Calculated properties

At the a mean-field microkinetic model on RPBE//rev-vdW-DF2 (worse than guessing on published processes) level, thermal (plasma-free) ALD of Ru on Ru(10-15), RuO4 + CH3OH chemistry (doses: 10 Pa for 2 s then 100 Pa for 10 s, with 5 s purges) (remark: this model missed its lab check; every site acts as a step edge in the model; etching; that may be false, as this functional puts deposition too far uphill; etching may be this functional's error) shows a net Ru atom uptake per ALD cycle at 300 °C of -3.0 atoms/nm² and a net Ru atom uptake per ALD cycle at 400 °C of -58 atoms/nm². According to HSE06-D3(BJ)//r²SCAN+rVV10, the reaction [C2H3O2]* + MoF6 → F* + [C2H3O2]MoF5* at a full inhibitor layer of acetic acid (bound by AcOH + OH* → C2H3O2* + H2O; 5.4 per nm²), less one molecule per cell, on OH-terminated amorphous Al2O3 (7.2 OH nm⁻²) (in-plane cell area 1.11 nm²) (remark: not checked against measurements; one patch of a glass that a learned potential made; the reference layer relaxed to a lower form; the slab has a lower form) has a ΔE, separated reactants → adsorbed products of 0.01 eV. According to ωB97M-V/C-PCM//B3LYP-D4, the transformation of Ta(O)(OH)2(OTa(O)(OH)2) into Ta(O)(OH)2(OS(O)2(OH)) by aqueous H2SO4 with release of Ta(O)(OH)3 (1 M undissociated species in pure water, implicit solvent only) (remark: checked against only a few measurements) has a ΔrG(25 °C) of 19.6 kJ mol⁻¹. According to r²SCAN+rVV10, Cl on Sb's site in zinc-blende GaSb in F-43m (remark: this charge state isn't settled) has a nearest-neighbour Cl–Ga distance, charge state +2 of 2.49 Å, a Cl off-site displacement, q = +2 of 0.35 Å, a nearest-neighbour Cl–Ga distance, charge state 0 of 2.49 Å, a Cl off-site displacement, q = 0 of 1.03 Å, a nearest-neighbour Cl–Ga distance, charge state -2 of 2.44 Å and a Cl off-site displacement, q = -2 of 1.55 Å. According to r²SCAN ΔSCF on r²SCAN+rVV10 geometries, an F atom (in BF2; bonded to B; one of 2 alike) of reacted BF3 (split into BF2 (on Si) and F (on Si)) on bare Si(100) in the p(2×2) buckled-dimer reconstruction (adsorbate coverage of 0.85 per nm²) (remark: not checked against measurements; other products may be lower) has a ΔBE(F 1s) vs. F bonded to B in BF3(g) of -2.90 eV, a F 1s CLS in the initial-state approximation, relative to F bonded to B in isolated BF3 molecules of -0.36 eV and an electronic relaxation part of the fluorine 1s XPS shift, referenced to F attached to B in BF3 vapour of -2.54 eV. According to HSE06 on r²SCAN geometries, an O atom (bonded to 2 In, 1 Ga and 1 Zn; 3.05 Å from the defect) at interstitial H (charge +1; as a hydroxyl; nearest metals Zn at 2.4 Å, In at 2.6 Å, In at 2.7 Å, Zn at 2.9 Å and Zn at 3.0 Å) in amorphous InGaZnO4 generated with a cooling rate of 3 K/ps (remark: such values missed their lab check; a learned potential made the glass) has a ¹⁷O C_Q of 1.84 MHz. At the HSE06 + transition-state theory with a kT/h prefactor level, V_O near the a-Al2O3/bixbyite-In2O3(001) interface (5.1 Å into the amorphous Al2O3 from interface 2, total charge +1, reaction: H in the O vacancy → the vacancy + H on a nearby anion) (remark: one path at one site in one model; not checked against measurements) shows a log10(k_forward [s⁻¹]), ZPE included, at 125 °C of -18.9 and a log10(k_forward [s⁻¹]), ZPE included, at 400 °C of -5.7. According to rev-vdW-DF2, the conversion of the adsorbates Al(N(CH3)2)3 and CuI into the adsorbates Al(N(CH3)2)3I and Cu on θ-CuAl2(001) terminated by aluminum (remark: this method puts whole depositions too far uphill; the surface itself rearranges) has an energy change of the surface reaction, each species adsorbed on its own of 0.10 eV. At the r²SCAN+rVV10 level, one triplet O2 molecule in amorphous HfSiO4 (at one cell's bottleneck, in a ring of 3 Hf, 4 Si and 7 O atoms, centred 1.56 Å from the nearest atom of the undisturbed glass, closest contact O to O 2.44 Å) (remark: a learned potential made the glass; the search can miss sites where the gas takes an electron or reacts) shows a hop distance over the barrier of 4.5 Å, a maximum net displacement of a glass atom in the jump over the barrier of 0.4 Å, a barrier height of that single hop above the higher of its two minima, at coarser numerical settings of 1.02 eV and a single-hop migration barrier from the deeper site (coarser settings) of 1.54 eV. According to LAK on r²SCAN geometries, an In atom (bonded to 6 O at 2.09 to 2.34 Å) in amorphous In-Ga oxide (In:Ga = 1:1) (defect-free, quenched sample 3) (remark: such values missed their lab check, which had only other elements; a learned potential made the glass) has a ¹¹⁵In NQCC (C_Q) of -196 MHz. At the PBE0-D3(BJ) level, the gas-phase reaction Rh(iPr-amd)(cod) → Rh(iPr-amd) + cod (cod: 1,5-cyclooctadiene, iPr-amd: N,N'-diisopropylacetamidinato) shows a closest Rh···C distance to the leaving ligand in the undissociated reactant of 2.096 Å, a longest rhodium-carbon distance to the departing ligand in the reactant of 2.124 Å, a total Mayer-Wiberg bond order to the leaving ligand of 1.99, a Σq_Bader over the atoms of the leaving ligand, reactant state of -0.15 e and a non-ZPE-corrected dissociation energy to fragments in their unrelaxed geometries of 477 kJ mol⁻¹. According to HISS, interstitial H near the interface of GeO2 on Ge(001) (1.7 Å into the amorphous GeO2 from interface 1, bonded to 1 O at charge +1, bonded to 1 H at charge -1) (remark: one site in one model; its rebonding leaves an atom further out short of a bond; the defect moves or rebonds away from this site; the H stays a proton, with its electrons on the stack's own atoms; its depth differs with its charge; the same calculation in HSE06 missed its lab check) has a U_eff = E(q+1) + E(q−1) − 2E(q) at q = 0 of -0.66 eV. According to r²SCAN+rVV10, a perovskite (CaTiO3)_8 cell with Y occupying 2 of the Ca positions and 1 more left vacant (min-energy config. found, stress = 0, SG Pm) (remark: not checked against measurements) has a mean distance between yttrium and its coordinating neighbours of 2.380 Å, a length of the shortest bond to any yttrium atom of 2.280 Å, an ECoN(Y) of 7.8, a largest Y displacement magnitude u_max from ideal positions of 0.36 Å, a mean distance between calcium and its coordinating neighbours of 2.448 Å and a length of the shortest bond to any calcium atom of 2.297 Å. According to r²SCAN, orthorhombic LaPt in Cmcm (remark: not checked against measurements) has an areal ballistic conductance for transport normal to the (111) plane of 0.726 ×10¹⁵ S/m² and an orientation-averaged ballistic conductance per unit area of 0.676 ×10¹⁵ S/m². According to ωB97M-V//r²SCAN+rVV10 with a CCSD(T) cluster correction, the reaction OH* + iPrOH → OiPr* + H2O (iPrOH = isopropanol) on OH-terminated amorphous SiO2 (4.1 OH nm⁻²) (in-plane cell area 1.45 nm²) (remark: r2SCAN+rVV10 missed its lab check on barriers; one patch of a glass that a learned potential made; the slab has a lower form) has an apparent activation energy relative to the separated reactants of 0.59 eV. According to HSE06, a copper substitutional on titanium in tetragonal BaTiO3 in P4mm (remark: the perfect host is probably unstable at 0 K; this method missed its lab check on levels) has a zero-phonon energy for hole capture at a centre of charge -3 of 2.72 eV, a relaxation energy for hole capture in charge state -3 of 1.02 eV, an average phonon energy for hole capture in charge state -3 of 73 meV, a lower bound on the electron–phonon coupling strength (Huang–Rhys S) for hole capture at defect charge -3 of 14.0, a classical barrier for nonradiative hole capture in charge state -3 of 0.71 eV and an Eem (radiative h⁺ capture, initial charge -3) of 1.70 eV.